r²SCAN0 predicts that Ba₄Ge₃S₉Cl₂ (P6₃) (geometry from r2SCAN plus rVV10 nonlocal correlation) has a computed band gap E_g of 4.73 eV. When Ba4Ge3S9Cl2 (P63) is measured, the band gap is 2.91 eV (hexagonal).